A Zn atom (bonded to 4 O at 1.90 to 2.12 Å) in InGaZnO4 quenched into the amorphous state at 3 K ps⁻¹ (defect-free, quenched sample 7) was studied in LAK on r2SCAN geometries (remark: such values missed their lab check; a learned potential made the glass), where its zinc-67 quadrupolar coupling C_Q equals 23.5 MHz.
Within r2SCAN+rVV10, a C atom (bonded to O and Co, and to 2 Si and Ti of the surface) of intact adsorbed CoCp(CO)2 on TiSi2(001) (Strukturbericht C54, clean surface) (coverage 0.64 per nm²) (remark: the thin slab distorts; the surface is metastable, as it has a lower form; at best metastable, as a reacted form is lower; a bond of the surface opens) is found to have a bond distance R(C–O) of 1.49 angstrom, a bond distance R(C–Co) of 1.96 angstrom, a minimum adsorbate–substrate bond length d(C–Si) of 1.88 angstrom, a C-Si bond length to surface (max) of 2.07 angstrom, a bond length between adsorbate C and surface Ti of 2.12 angstrom and a height h above the top non-H atom of the adsorbate-free slab of 0.9 angstrom.
Bis(ethylcyclopentadienyl)ruthenium adsorbed on a full inhibitor layer of HCOOH (bound by HCOOH + OH* → CHO2* + H2O; 1.4 per nm²), less one molecule per cell, on model SiOCH: methylated a-SiO2, 2.8 Si-CH3 nm⁻², 1.4 OH nm⁻² (1.45 nm² cell, gas at 10 Pa) was studied in transition-state theory on ωB97M-V//r2SCAN+rVV10 (remark: not checked against measurements; one patch of a glass that a learned potential made; the slab may have a lower form; with estimated vibrations), where its log10 θeq of the intact molecule at 250 °C, neglecting reactions equals -8.1.
Within optB88-vdW//rev-vdW-DF2, CH3C(O)CHC(CH2)O(a) → CH2C(O)CHC(CH2)O(a) + H(a) on the Ru(10-15) facet (remark: not checked against measurements) is found to have a reaction energy E_rxn, non-interacting separate adsorbates of -0.61 eV.
The etch step (*Si)3SiF + H2O(g) → (*Si)3Si(OH) + HF(g) (H2O replacing F) on F-terminated Si(111) (one F per surface Si atom) (1.15 nm² cell) was studied in transition-state theory on HSE06-D3(BJ)//r2SCAN+rVV10 with a ωB97M-V cluster correction (remark: r2SCAN+rVV10 missed its lab check on barriers), where its log10(r/s⁻¹) for barrier crossing per vacant site from the gas at 1 Torr and 25 °C equals -10.8, its log10(r/s⁻¹) for barrier crossing per vacant site from the gas at 1 Torr and 250 °C equals -5.3, its log10(r/s⁻¹) for barrier crossing per vacant site from the gas at 1 Torr and 600 °C equals -2.3, its log₁₀ of the surface reaction rate constant k (s⁻¹) from the adsorbed state at 25 °C equals -3.9 and its log₁₀ of the surface reaction rate constant k (s⁻¹) from the adsorbed state at 250 °C equals 2.6.
Within HSE06-D3//r2SCAN+rVV10, SiMe3Cl adsorbed on hydroxylated monoclinic HfO2(-111), with 2.3 terminal OH and 2.3 bridging OH per nm² (coverage 0.76 per nm², reacted: split into SiC3H9 (on O) and Cl (on Hf), 1 Si-Cl bond opened) (remark: not checked against measurements; other products may be lower) is found to have a reactive adsorption energy E_ads vs. gas-phase adsorbate (more negative = stronger binding) of -2.00 eV.
Within rev-vdW-DF2, the reaction C2H4* → CH2CH* + H* on Mo(110) is found to have a length of the breaking C-H bond in the transition state of 1.61 angstrom, a ν_imag of the transition state (magnitude, slab frozen) of 962 cm⁻¹, a transition-state net Bader charge of the adsorbate of -1.02 e and a ZPE correction to Ea,fwd of -0.15 eV.
Within r2SCAN, an O atom (neighbours Ga at 1.87 Å (which has 3 O), Ga at 1.88 Å (4 O), In at 2.21 Å (6 O); 2.9 Å from the defect) at an O vacancy (charge +1; the missing O was bonded to 3 In and 1 Ga; nearest metals Ga at 1.8 Å, In at 2.3 Å, In at 2.6 Å, In at 2.7 Å and Ga at 3.6 Å) in a-In-Ga-O (cation ratio In:Ga = 1:1) (remark: not checked against measurements; a learned potential made the glass; this form is never the stable one in HSE06) is found to have a ¹⁷O isotropic hyperfine coupling constant of -62.2 MHz, a ¹⁷O hyperfine principal value (smallest in magnitude) of -50.7 MHz, a ¹⁷O hyperfine principal value (intermediate in magnitude) of -51.0 MHz and a largest-magnitude principal value of the ¹⁷O hyperfine tensor of -84.9 MHz.
The reaction C5H7O2* + H* → Hacac at a full inhibitor layer of acetylacetone (enol) (bound by Hacac + NH2* → C5H7O2* + NH3; 3.4 per nm²) on amorphous Si3N4 with 4.3 NH2 and 4.3 NH per nm² (1.16 nm² cell) was studied in r2SCAN+rVV10 (remark: this method missed its lab check on layers' densities and losses; its edge-sharing tetrahedra may be unusually reactive; one patch of a glass that a learned potential made; the product isn't quite the equation's; the slab has a lower form), where its energy of reaction to the separated products equals 3.76 eV.
Within r2SCAN-D4//ωB97X-D3(BJ), the gas-phase dissociative electron attachment e⁻ + AlMe(NHtBu) → Al(NHtBu) + CH3⁻ (remark: not checked against measurements) is found to have a thermochemical reaction threshold ΔE(0 K) of 1.92 eV.
An O atom (of a hydroxyl; neighbours Zn at 1.90 Å (which has 4 O), In at 2.34 Å (4 O); H at 0.971 Å; 0.97 Å from the defect) at interstitial H (charge -1; as a hydroxyl; nearest metals Zn at 2.3 Å, Zn at 2.4 Å, In at 2.7 Å, In at 2.7 Å and In at 3.1 Å) in a-InGaZnO (In:Ga:Zn = 5:1:6) was studied in HSE06 ΔSCF on r2SCAN geometries (remark: a learned potential made the glass; metals trap two of the electrons, and in HSE06 such forms are almost never as stable as charge +1; includes a lasting rearrangement of the glass; without the cell's charged background, about 0.2 eV higher per unit of positive charge), where its ΔBE(O 1s) relative to the O mean in the defect-free film equals 0.59 eV.